DFT results

ferroelectric orthorhombic zirconia | PBEsol | lowest Γ-point phonon frequency excluding acoustic modes (imaginary reported as negative): 123.8 1/cm | direction-averaged lattice contribution to the thermal conductivity at 300 K: 9.051 W m-1 K-1 | isotropic average of the lattice thermal conductivity tensor at 300 K in the absence of isotopic disorder: 9.130 W m-1 K-1 [experiment: ZrO2 (cubic, Fm-3m): thermal conductivity = 2 W/(m K) (ceramic)]
In2Ca2S5 (space group P-3m1) | rVV10 | elastic stiffness constant C13: 24.79 GPa | elastic stiffness constant C33: 60.29 GPa | elastic stiffness constant C44: 11.81 GPa | isotropic Poisson ratio (VRH): 0.323
orthorhombic perovskite yttrium scandate | r2SCAN+D3(BJ) | lowest Γ-point phonon frequency excluding acoustic modes (imaginary reported as negative): 95.87 1/cm | mean clamped-ion dielectric constant: 4.349 | static refractive index n(0) averaged over directions: 2.086
KRbSb2S4 (space group C2) | r2SCANh+SOC | calculated electronic band gap: 2.4 eV
La2Hf2O7 (lanthanum hafnate) (space group C2/m) | AM05 | enthalpy of formation: -3.5 eV/atom
Sn2Na4Se3STe2 (space group P1) | PBEsol | enthalpy of formation: -0.7 eV/atom
beta-Sn (space group I41/amd), +1.2% biaxial strain in the (100) plane | r2SCAN+D3(BJ)-ATM | average DOS within approximately ±0.2 eV of the Fermi level: 0.433 states/eV per atom | average electron speed at the Fermi level: 13.29 10⁵ m/s | orientationally averaged unscreened plasma frequency: 9.020 eV | ⟨ρλ⟩ (orientational average): 8.748 10⁻¹⁶ Ω m² | total energy per atom referenced to zero strain: 1.287 meV/atom | half-trace of the in-plane stress tensor (compression negative): 0.751 GPa
KBr2 (space group C2/m), +3% biaxial strain parallel to (100) | PBEsol | lowest Γ-point phonon frequency excluding acoustic modes (imaginary reported as negative): 26.86 1/cm
wurtzite aluminum antimonide, -0.75% biaxial strain parallel to (0001) | LDA | total energy per atom referenced to zero strain: 1.322 meV/atom | half-trace of the in-plane stress tensor (compression negative): -0.970 GPa
AgLaCs2I6 (space group P-3m1) | PET-MAD-S 1.6 (machine-learned potential) | enthalpy of formation: -1.7 eV/atom
ordered Sc0.2Ga0.8N (space group I4/m) | GFN1-xTB (tight binding) (remark: without LO-TO splitting) | ω_max(Γ): 431 1/cm
Mn2P (dimanganese phosphide) (space group I4/mcm) | PET-OMat-S (machine-learned potential) | Hill-averaged shear modulus GH: 72.61 GPa | aggregate Young's modulus Y (VRH): 182.2 GPa | elastic stiffness constant C11: 250.8 GPa | elastic stiffness constant C12: 83.09 GPa | elastic stiffness constant C13: 80.54 GPa | elastic stiffness constant C33: 154.6 GPa